Calculated properties

Task: estimate the MS1 result for 9R-barium ruthenate (R-3m) (ε_biax = +2% in the (0001) plane, all other strains zero).
Answer: electronic density of states near the Fermi level (within about 0.4 eV) 0.600 states/eV per atom

Q: What does r2SCAN+rVV10 give for the copper zinc telluride Cu3ZnTe4 (P-43m)?
A: The volume is 23.4 Å³ per atom.